Calculated properties

Within r2SCAN, tetragonal FeGa8Y2(100) surface (space group No. 123) (Y2FeGa3-terminated, with 5 Ga beneath and, on the other side, terminated by 5 Ga, with Y2FeGa3 beneath) is found to have a mean specific surface energy of 1.02 J/m^2 and an average tensile surface stress (τ11 + τ22)/2 of 1.5 N/m. monoclinic Al7Mg5O16(010) surface (space group No. 10) (terminated by 2 O, with 2 Al beneath and, on the other side, Mg3AlO4-terminated, with 2 O beneath) was studied in r2SCAN, where its mean specific surface energy equals 1.91 J/m^2 and its average tensile surface stress (τ11 + τ22)/2 equals -0.1 N/m. Within r2SCAN, the (001) surface of W2C (space group Pbcn) (ending in half a plane of W over W and, on the other side, ending in half a plane of W over C) is found to have a mean specific surface energy of 3.38 J/m^2 and an average tensile surface stress (τ11 + τ22)/2 of 2.1 N/m. tetragonal AlCu2GaSe4(101) surface (space group No. 82) (Se-terminated, with Ga, Se and Al beneath and, on the other side, Cu-terminated, with Se, Cu, Se and Al beneath) was studied in r2SCAN, where its mean specific surface energy equals 0.45 J/m^2 and its average tensile surface stress (τ11 + τ22)/2 equals 0.1 N/m. Within r2SCAN+rVV10, monoclinic Ag2CdS3SeSn(111) surface (space group No. 8) (S-terminated, with Sn beneath and, on the other side, Ag-terminated, with S beneath) is found to have a mean specific surface energy of 0.53 J/m^2 and an average tensile surface stress (τ11 + τ22)/2 of 0.4 N/m. tetragonal Mn3Ti5(101) surface (space group No. 123) (Mn-terminated, with Mn and Ti beneath and, on the other side, Mn-terminated, with Ti beneath) was studied in r2SCAN, where its mean specific surface energy equals 1.80 J/m^2 and its average tensile surface stress (τ11 + τ22)/2 equals 1.8 N/m. orthorhombic Ba4Hf3O12Ti(111) surface (space group No. 38) (HfO-terminated, with O beneath and, on the other side, BaO-terminated, with HfO2, BaO and 2 O beneath) was studied in r2SCAN, where its mean specific surface energy equals 1.42 J/m^2 and its average tensile surface stress (τ11 + τ22)/2 equals 1.3 N/m. Within r2SCAN, monoclinic Nb2S3(10-2) surface (space group No. 11) (S-terminated, with Nb (out of NbS) and S beneath and, on the other side, terminated by S (out of NbS), with Nb, S, Nb, NbS and S beneath) is found to have a mean specific surface energy of 0.70 J/m^2 and an average tensile surface stress (τ11 + τ22)/2 of 0.4 N/m. Within r2SCAN, the (20-1) surface of LiMo2SbO8 (space group C2/c) (ending in O over half a plane of Sb and 2 O) is found to have a mean specific surface energy of 0.39 J/m^2 and an average tensile surface stress (τ11 + τ22)/2 of -1.1 N/m. The (01-12) surface of Pd3Tl2S2 (space group R-3m) (ending in PdTl2 over S and, on the other side, ending in S over 2 Pd) was studied in r2SCAN, where its mean specific surface energy equals 0.70 J/m^2 and its average tensile surface stress (τ11 + τ22)/2 equals 0.6 N/m. The (100) surface of MgHfRhIr (space group F-43m) (ending in RhIr over MgHf and, on the other side, ending in MgHf over RhIr) was studied in r2SCAN, where its mean specific surface energy equals 2.72 J/m^2 and its average tensile surface stress (τ11 + τ22)/2 equals 1.3 N/m. Within r2SCAN+U+rVV10, a (100)-oriented surface of monoclinic cobaltous hydroxide (Co(OH)2) (space group No. 12) (OH-terminated, with Co beneath) is found to have a mean specific surface energy of 0.72 J/m^2, an occupied surface-state energy relative to the VBM of 0.14 eV, an E_CBM − ESS (lowest unoccupied surface state) of 0.66 eV and an average tensile surface stress (τ11 + τ22)/2 of 1.0 N/m.